Relaxed structures from a DFT study of Ta on Si's site at the 30° Shockley partial in Si (Fd-3m)

They can include metastable forms and reference structures, such as a clean host or a free molecule. Learned potentials proposed many of the starting structures, and made any amorphous part.

The defect in the perfect supercell (Si575Ta, charge +1), relaxed in r2SCAN:
576
Lattice="20.0042 -18.8602 0 20.0042 18.8602 0 0 0 15.3993" pbc="T T T"
Si 20.005 -16.5 0.001
Si 22.228 -15.717 0
Si 15.559 -13.356 0.001
Si 22.225 -13.359 0
Si 17.782 -12.572 0
Si 24.448 -12.575 0.001
Si 11.113 -10.214 0
Si 17.78 -10.216 0
Si 24.444 -10.218 0
Si 13.336 -9.429 0
Si 20.003 -9.43 0
Si 26.667 -9.434 0.003
Si 13.336 -7.072 0
Si 20 -7.073 -0.001
Si 26.645 -7.076 0.008
Si 8.892 -6.286 0
Si 15.558 -6.287 0
Si 22.222 -6.286 0
Si 28.861 -6.274 0.036
Si 8.892 -3.929 0
Si 15.558 -3.93 0
Si 22.223 -3.929 0
Si 28.88 -3.918 0.001
Si 35.573 -3.92 0.011
Si 4.448 -3.143 0
Si 11.114 -3.144 0
Si 17.78 -3.145 0
Si 24.445 -3.141 0.001
Si 31.095 -3.115 0.038
Si 4.446 -0.786 0
Si 11.114 -0.787 0
Si 17.782 -0.788 0
Si 24.447 -0.784 0
Si 31.112 -0.758 0.009
Si 37.791 -0.78 0.002
Si 0.005 0.003 0.001
Si 6.669 -0.002 0
Si 13.336 -0.003 0
Si 20.004 -0.001 0
Si 26.668 0.004 0.001
Si 33.343 0.007 0.004
Si 6.667 2.355 0
Si 13.337 2.354 0
Si 20.005 2.356 0
Si 26.671 2.361 0
Si 33.341 2.365 0.001
Si 8.89 3.138 0
Si 15.56 3.137 0
Si 22.227 3.143 0
Si 28.893 3.148 0.001
Si 35.565 3.147 0.001
Si 8.888 5.495 0.001
Si 15.564 5.493 0.001
Si 22.229 5.501 0
Si 28.895 5.505 0
Si 11.113 6.275 0.002
Si 17.785 6.282 0
Si 24.45 6.288 0
Si 31.117 6.289 0.001
Si 11.108 8.632 0.01
Si 17.789 8.639 0.002
Si 24.452 8.645 0
Si 13.342 9.381 0.007
Si 20.01 9.429 0
Si 26.674 9.432 0
Si 20.013 11.786 0.002
Si 26.674 11.789 0
Si 15.608 12.585 0.008
Si 22.234 12.575 0
Si 22.23 14.932 0.001
Si 17.793 15.722 0.003
Si 13.41 11.737 0.12
Si 18.894 -15.716 1.926
Si 18.892 -13.359 1.925
Si 25.559 -13.361 1.925
Si 14.448 -12.572 1.926
Si 21.114 -12.574 1.925
Si 14.447 -10.215 1.925
Si 21.112 -10.217 1.925
Si 27.778 -10.22 1.927
Si 10.003 -9.429 1.925
Si 16.669 -9.43 1.925
Si 23.334 -9.431 1.926
Si 10.003 -7.072 1.925
Si 16.668 -7.073 1.925
Si 23.327 -7.074 1.927
Si 29.999 -7.081 1.935
Si 12.225 -6.286 1.925
Si 18.89 -6.287 1.925
Si 25.546 -6.284 1.934
Si 5.559 -3.928 1.925
Si 12.225 -3.929 1.925
Si 18.891 -3.93 1.924
Si 25.553 -3.927 1.927
Si 32.235 -3.919 1.936
Si 7.781 -3.143 1.925
Si 14.447 -3.145 1.925
Si 21.113 -3.143 1.925
Si 27.774 -3.137 1.931
Si 34.457 -3.136 1.931
Si 1.114 -0.784 1.926
Si 7.78 -0.786 1.925
Si 14.448 -0.788 1.925
Si 21.114 -0.786 1.924
Si 27.779 -0.779 1.927
Si 34.454 -0.779 1.928
Si 3.337 0.001 1.925
Si 10.003 -0.002 1.925
Si 16.67 -0.003 1.924
Si 23.336 0.001 1.925
Si 29.999 0.014 1.935
Si 36.678 0.004 1.927
Si 3.334 2.358 1.925
Si 10.002 2.354 1.925
Si 16.672 2.354 1.925
Si 23.338 2.358 1.925
Si 30.004 2.369 1.928
Si 36.675 2.361 1.926
Si 5.557 3.142 1.925
Si 12.225 3.137 1.926
Si 18.894 3.141 1.925
Si 25.56 3.146 1.925
Si 32.229 3.148 1.927
Si 12.226 5.494 1.928
Si 18.896 5.498 1.925
Si 25.561 5.503 1.925
Si 32.229 5.505 1.925
Si 7.778 6.283 1.926
Si 14.451 6.269 1.929
Si 21.118 6.286 1.925
Si 27.783 6.29 1.925
Si 14.46 8.624 1.94
Si 21.12 8.643 1.926
Si 27.784 8.647 1.925
Si 9.997 9.424 1.93
Si 16.677 9.425 1.925
Si 23.341 9.431 1.925
Si 16.694 11.783 1.941
Si 23.343 11.788 1.926
Si 18.912 12.576 1.929
Si 25.564 12.575 1.925
Si 18.9 14.933 1.928
Si 21.122 15.719 1.926
Si 32.212 -6.274 1.963
Si 22.226 -13.36 3.85
Si 24.448 -12.574 3.85
Si 11.114 -10.214 3.85
Si 17.78 -10.216 3.85
Si 24.446 -10.217 3.85
Si 13.336 -9.429 3.85
Si 20.002 -9.431 3.85
Si 13.335 -7.072 3.85
Si 8.893 -6.286 3.85
Si 15.558 -6.287 3.85
Si 8.892 -3.929 3.85
Si 15.558 -3.93 3.849
Si 11.114 -3.144 3.85
Si 17.78 -3.145 3.849
Si 11.114 -0.787 3.85
Si 17.782 -0.788 3.849
Si 6.67 0 3.85
Si 13.337 -0.003 3.85
Si 20.003 -0.001 3.849
Si 6.668 2.357 3.85
Si 20.005 2.356 3.849
Si 8.891 3.141 3.85
Si 22.227 3.143 3.849
Si 22.229 5.5 3.85
Si 24.45 6.288 3.85
Si 24.452 8.645 3.85
Si 26.674 9.432 3.85
Si 26.675 11.789 3.85
Si 20.005 -16.502 3.85
Si 22.227 -15.717 3.85
Si 15.558 -13.358 3.85
Si 17.781 -12.573 3.85
Si 26.668 -9.431 3.851
Si 19.999 -7.074 3.85
Si 26.665 -7.074 3.851
Si 22.22 -6.286 3.852
Si 28.887 -6.285 3.854
Si 22.223 -3.929 3.85
Si 28.892 -3.927 3.85
Si 35.568 -3.927 3.853
Si 4.449 -3.142 3.85
Si 24.444 -3.141 3.851
Si 31.113 -3.135 3.855
Si 4.447 -0.785 3.85
Si 24.447 -0.784 3.85
Si 31.117 -0.778 3.852
Si 37.788 -0.784 3.851
Si 0.003 0.001 3.85
Si 26.668 0.004 3.852
Si 33.34 0.005 3.852
Si 13.337 2.353 3.85
Si 26.671 2.362 3.851
Si 33.341 2.362 3.851
Si 15.561 3.135 3.851
Si 35.564 3.145 3.851
Si 28.892 3.15 3.852
Si 8.89 5.498 3.85
Si 15.564 5.492 3.854
Si 28.894 5.507 3.851
Si 11.113 6.282 3.85
Si 17.785 6.283 3.85
Si 31.117 6.289 3.85
Si 11.113 8.639 3.853
Si 17.787 8.64 3.852
Si 13.335 9.425 3.851
Si 20.009 9.429 3.85
Si 13.343 11.783 3.866
Si 20.015 11.786 3.854
Si 15.564 12.576 3.852
Si 22.235 12.575 3.852
Si 22.231 14.932 3.851
Si 17.786 15.72 3.851
Si 18.894 -15.716 5.775
Si 18.892 -13.359 5.775
Si 25.559 -13.361 5.774
Si 14.447 -12.572 5.775
Si 21.115 -12.574 5.775
Si 14.447 -10.215 5.775
Si 21.113 -10.217 5.774
Si 27.781 -10.219 5.774
Si 10.003 -9.428 5.775
Si 16.669 -9.431 5.775
Si 23.335 -9.431 5.774
Si 10.003 -7.071 5.775
Si 16.667 -7.074 5.775
Si 23.332 -7.073 5.774
Si 30.003 -7.075 5.774
Si 12.225 -6.287 5.775
Si 18.889 -6.287 5.775
Si 25.554 -6.285 5.774
Si 32.222 -6.281 5.774
Si 5.56 -3.928 5.775
Si 12.225 -3.93 5.775
Si 18.89 -3.93 5.774
Si 25.557 -3.928 5.774
Si 32.23 -3.925 5.775
Si 7.782 -3.143 5.775
Si 14.447 -3.146 5.775
Si 21.112 -3.143 5.774
Si 27.779 -3.14 5.774
Si 34.453 -3.139 5.775
Si 1.113 -0.785 5.775
Si 7.78 -0.786 5.775
Si 14.448 -0.789 5.774
Si 21.114 -0.786 5.774
Si 27.782 -0.782 5.774
Si 34.453 -0.782 5.775
Si 3.336 0.001 5.775
Si 10.003 -0.001 5.774
Si 16.671 -0.005 5.774
Si 23.335 0.002 5.774
Si 30.003 0.007 5.775
Si 36.676 0.002 5.775
Si 3.334 2.358 5.775
Si 10.002 2.356 5.774
Si 16.673 2.351 5.774
Si 23.338 2.359 5.775
Si 30.005 2.364 5.775
Si 36.675 2.36 5.775
Si 5.557 3.143 5.775
Si 12.225 3.139 5.774
Si 18.894 3.14 5.774
Si 25.559 3.147 5.775
Si 32.228 3.147 5.775
Si 12.226 5.496 5.774
Si 18.897 5.498 5.774
Si 25.561 5.504 5.775
Si 32.229 5.504 5.775
Si 7.778 6.284 5.774
Si 14.449 6.281 5.774
Si 21.118 6.285 5.775
Si 27.782 6.291 5.775
Si 14.453 8.639 5.774
Si 21.12 8.642 5.775
Si 27.784 8.648 5.775
Si 9.999 9.428 5.774
Si 16.674 9.428 5.774
Si 23.342 9.431 5.775
Si 16.677 11.785 5.774
Si 23.346 11.788 5.775
Si 18.898 12.575 5.775
Si 25.566 12.575 5.775
Si 18.897 14.932 5.775
Si 21.119 15.718 5.775
Si 20.005 -16.502 7.7
Si 22.227 -15.717 7.699
Si 15.558 -13.358 7.7
Si 22.226 -13.36 7.699
Si 17.781 -12.573 7.699
Si 24.448 -12.575 7.699
Si 11.113 -10.214 7.7
Si 17.78 -10.216 7.7
Si 24.446 -10.218 7.699
Si 13.336 -9.429 7.7
Si 20.002 -9.431 7.699
Si 26.668 -9.431 7.697
Si 13.335 -7.073 7.7
Si 19.999 -7.074 7.699
Si 26.665 -7.074 7.697
Si 8.893 -6.286 7.7
Si 15.558 -6.288 7.7
Si 22.219 -6.286 7.697
Si 28.887 -6.285 7.694
Si 8.892 -3.929 7.7
Si 15.558 -3.931 7.7
Si 22.223 -3.929 7.698
Si 28.892 -3.927 7.698
Si 35.568 -3.927 7.697
Si 4.449 -3.142 7.7
Si 11.114 -3.144 7.7
Si 17.78 -3.145 7.7
Si 24.444 -3.141 7.697
Si 31.113 -3.136 7.694
Si 4.447 -0.785 7.699
Si 11.114 -0.787 7.699
Si 17.782 -0.789 7.7
Si 24.447 -0.784 7.699
Si 31.117 -0.778 7.697
Si 37.788 -0.784 7.699
Si 0.003 0.001 7.7
Si 6.669 0 7.699
Si 13.337 -0.004 7.699
Si 20.003 -0.001 7.7
Si 26.668 0.005 7.697
Si 33.34 0.005 7.698
Si 6.668 2.357 7.699
Si 13.337 2.353 7.698
Si 20.005 2.356 7.7
Si 26.671 2.362 7.699
Si 33.341 2.362 7.699
Si 8.891 3.141 7.699
Si 15.561 3.135 7.698
Si 22.227 3.143 7.7
Si 35.564 3.145 7.7
Si 28.892 3.15 7.698
Si 8.89 5.498 7.698
Si 15.564 5.492 7.694
Si 22.229 5.5 7.7
Si 28.894 5.506 7.699
Si 11.113 6.281 7.698
Si 17.785 6.283 7.698
Si 24.45 6.288 7.7
Si 31.117 6.289 7.7
Si 11.113 8.639 7.696
Si 17.787 8.64 7.697
Si 24.452 8.645 7.7
Si 13.335 9.425 7.696
Si 20.009 9.429 7.699
Si 26.674 9.432 7.7
Si 13.343 11.783 7.682
Si 20.015 11.786 7.695
Si 26.675 11.789 7.7
Si 15.563 12.576 7.697
Si 22.235 12.575 7.698
Si 22.231 14.932 7.699
Si 17.786 15.719 7.699
Si 18.894 -15.716 9.624
Si 18.892 -13.359 9.624
Si 25.559 -13.361 9.623
Si 14.447 -12.572 9.624
Si 21.114 -12.574 9.624
Si 14.447 -10.215 9.624
Si 21.112 -10.217 9.624
Si 27.778 -10.22 9.621
Si 10.003 -9.429 9.625
Si 16.669 -9.43 9.624
Si 23.334 -9.431 9.623
Si 10.003 -7.072 9.625
Si 16.668 -7.073 9.625
Si 23.327 -7.074 9.621
Si 29.998 -7.081 9.614
Si 12.225 -6.287 9.625
Si 18.89 -6.287 9.624
Si 25.546 -6.284 9.614
Si 32.212 -6.275 9.585
Si 5.559 -3.929 9.625
Si 12.225 -3.93 9.625
Si 18.891 -3.93 9.624
Si 25.553 -3.927 9.622
Si 32.234 -3.919 9.614
Si 7.781 -3.143 9.625
Si 14.447 -3.145 9.625
Si 21.113 -3.143 9.624
Si 27.774 -3.137 9.618
Si 34.456 -3.137 9.619
Si 1.114 -0.784 9.624
Si 7.78 -0.786 9.624
Si 14.448 -0.788 9.624
Si 21.115 -0.786 9.624
Si 27.779 -0.779 9.622
Si 34.454 -0.779 9.622
Si 3.337 0.001 9.624
Si 10.003 -0.003 9.624
Si 16.67 -0.003 9.624
Si 23.336 0.001 9.624
Si 29.998 0.013 9.614
Si 36.678 0.003 9.624
Si 3.334 2.358 9.624
Si 10.002 2.354 9.623
Si 16.672 2.353 9.624
Si 23.338 2.358 9.624
Si 30.004 2.369 9.622
Si 36.675 2.361 9.624
Si 5.557 3.142 9.624
Si 12.225 3.137 9.623
Si 18.894 3.141 9.624
Si 25.56 3.146 9.624
Si 32.229 3.148 9.624
Si 12.225 5.493 9.621
Si 18.896 5.498 9.623
Si 25.561 5.503 9.625
Si 32.229 5.505 9.624
Si 7.778 6.283 9.623
Si 14.451 6.268 9.62
Si 21.117 6.286 9.624
Si 27.783 6.289 9.625
Si 14.46 8.623 9.608
Si 21.12 8.643 9.624
Si 27.785 8.646 9.625
Si 9.997 9.424 9.618
Si 16.677 9.425 9.623
Si 23.341 9.431 9.625
Si 16.695 11.783 9.608
Si 23.343 11.788 9.624
Si 18.912 12.576 9.62
Si 25.564 12.575 9.625
Si 18.9 14.933 9.622
Si 21.122 15.719 9.624
Si 13.413 11.733 11.424
Si 20.005 -16.501 11.549
Si 22.228 -15.717 11.549
Si 15.559 -13.356 11.549
Si 22.225 -13.359 11.549
Si 17.782 -12.572 11.549
Si 24.448 -12.576 11.548
Si 11.113 -10.214 11.55
Si 17.78 -10.216 11.549
Si 24.444 -10.218 11.549
Si 13.336 -9.429 11.55
Si 20.003 -9.43 11.549
Si 26.667 -9.434 11.546
Si 13.335 -7.072 11.55
Si 20 -7.073 11.549
Si 26.645 -7.076 11.54
Si 8.892 -6.286 11.55
Si 15.558 -6.287 11.549
Si 22.222 -6.286 11.549
Si 28.861 -6.274 11.512
Si 8.892 -3.929 11.549
Si 15.558 -3.93 11.549
Si 22.223 -3.929 11.549
Si 28.88 -3.918 11.547
Si 35.573 -3.92 11.539
Si 4.448 -3.143 11.55
Si 11.114 -3.144 11.549
Si 17.78 -3.145 11.549
Si 24.445 -3.141 11.548
Si 31.095 -3.116 11.514
Si 4.446 -0.786 11.549
Si 11.114 -0.787 11.549
Si 17.782 -0.788 11.549
Si 24.447 -0.784 11.549
Si 31.112 -0.759 11.54
Si 37.79 -0.781 11.548
Si 0.005 0.003 11.549
Si 6.669 -0.002 11.549
Si 13.336 -0.003 11.549
Si 20.004 -0.001 11.549
Si 26.668 0.004 11.548
Si 33.342 0.007 11.546
Si 6.667 2.355 11.549
Si 13.337 2.354 11.549
Si 20.005 2.356 11.549
Si 26.671 2.361 11.549
Si 33.341 2.364 11.549
Si 8.89 3.138 11.549
Si 15.56 3.137 11.549
Si 22.227 3.143 11.549
Si 28.893 3.148 11.549
Si 35.565 3.147 11.549
Si 8.887 5.494 11.547
Si 15.563 5.493 11.548
Si 22.229 5.501 11.549
Si 11.112 6.275 11.547
Si 17.785 6.282 11.549
Si 24.45 6.288 11.55
Si 31.117 6.289 11.549
Si 11.108 8.632 11.539
Si 17.789 8.639 11.547
Si 24.452 8.645 11.55
Si 13.342 9.379 11.541
Si 20.01 9.429 11.549
Si 26.674 9.432 11.55
Si 20.013 11.786 11.548
Si 26.674 11.789 11.55
Si 15.609 12.584 11.541
Si 22.234 12.574 11.55
Si 22.23 14.931 11.549
Si 17.792 15.722 11.548
Si 28.895 5.505 11.55
Si 18.897 -15.713 13.475
Si 18.893 -13.356 13.474
Si 25.553 -13.366 13.474
Si 14.448 -12.572 13.475
Si 21.116 -12.573 13.474
Si 14.447 -10.215 13.475
Si 21.113 -10.216 13.474
Si 27.763 -10.235 13.474
Si 10.003 -9.429 13.475
Si 16.669 -9.43 13.474
Si 23.335 -9.431 13.474
Si 10.003 -7.072 13.475
Si 16.668 -7.073 13.474
Si 23.332 -7.074 13.474
Si 29.859 -7.124 13.474
Si 12.225 -6.286 13.475
Si 18.89 -6.287 13.474
Si 25.553 -6.284 13.474
Ta 32.227 -6.286 13.47
Si 5.559 -3.929 13.475
Si 12.225 -3.929 13.474
Si 18.891 -3.93 13.474
Si 25.553 -3.927 13.474
Si 32.228 -3.773 13.476
Si 7.781 -3.143 13.475
Si 14.447 -3.145 13.474
Si 21.113 -3.143 13.474
Si 27.774 -3.136 13.474
Si 34.495 -3.118 13.475
Si 1.113 -0.785 13.475
Si 7.78 -0.786 13.474
Si 14.448 -0.788 13.474
Si 21.114 -0.786 13.474
Si 27.779 -0.779 13.474
Si 34.462 -0.76 13.475
Si 3.335 -0.001 13.475
Si 10.003 -0.002 13.474
Si 16.671 -0.003 13.474
Si 23.336 0.001 13.474
Si 30.001 0.007 13.474
Si 36.688 0.011 13.475
Si 3.332 2.356 13.474
Si 10.002 2.355 13.474
Si 16.672 2.353 13.474
Si 23.338 2.359 13.474
Si 30.006 2.365 13.475
Si 36.678 2.367 13.475
Si 5.555 3.138 13.474
Si 12.225 3.139 13.474
Si 18.894 3.141 13.474
Si 25.56 3.146 13.475
Si 32.229 3.147 13.475
Si 12.226 5.496 13.474
Si 18.896 5.498 13.474
Si 25.561 5.503 13.475
Si 32.229 5.505 13.475
Si 7.773 6.27 13.474
Si 14.451 6.274 13.474
Si 21.118 6.286 13.474
Si 27.783 6.29 13.475
Si 14.462 8.631 13.474
Si 21.12 8.643 13.474
Si 27.784 8.646 13.475
Si 9.992 9.381 13.474
Si 16.68 9.423 13.474
Si 23.341 9.431 13.475
Si 16.687 11.779 13.474
Si 23.343 11.788 13.475
Si 18.906 12.574 13.475
Si 25.565 12.575 13.475
Si 18.897 14.932 13.475
Si 21.12 15.718 13.475
